DFT results

InCr3S5 (C2/m, No. 12); r²SCAN; average Bader charge of In 0.74 e; average Bader charge of Cr 1.39 e; average Bader charge of S -0.98 e
Mn2SiF8 (C2/m, No. 12); r2SCAN+U; electric field gradient Vzz at Mn -3.77 ×10²¹ V/m²; manganese electric field gradient (EFG) asymmetry parameter 0.90; magnitude of CQ(Mn) 30.1 MHz; highest-frequency Mn NQR line 8.10 MHz; electric field gradient Vzz at Si -1.98 ×10²¹ V/m²; silicon electric field gradient (EFG) asymmetry parameter 0.08
SnP4O11 (Cmce, No. 64); r²SCAN; average volume per atom 16 Å^3/atom
BaO3 (Aea2, No. 41); HSE; calculated VBM–CBM gap 4.5 eV
C22H18CuEr2N2O18 (P-1, No. 2); r2SCAN+rVV10; mh* (DOS) 7.1 m0; hole effective density of states (Nv) at 300 K 4.8e+20 cm⁻³; spacing between the uppermost valence band and the next one of like spin 0.69 eV; splitting between the highest spin-up and highest spin-down valence states 0.31 eV
Zr9Mo4Rh (P63/mmc, No. 194); r²SCAN; Zr-4d N(EF) per eV per Zr atom 0.80; Mo-4d N(EF) per eV per Mo atom 0.71; Rh-4d N(EF) per eV per Rh atom 0.29
MgNi4Cu (F-43m); r²SCAN; average spin moment per Ni atom including induced moments 0.39 μ_B
AgZr4S8 (F-43m, No. 216); r²SCAN; imaginary part of the interband dielectric function at 0.5 eV 5.8; imaginary part of the interband dielectric function at 0.75 eV 1.6; imaginary part of the interband dielectric function at 1 eV 1.3; imaginary part of the interband dielectric function at 1.25 eV 1.6; imaginary part of the interband dielectric function at 1.5 eV 0.32; imaginary part of the interband dielectric function at 2 eV 1.8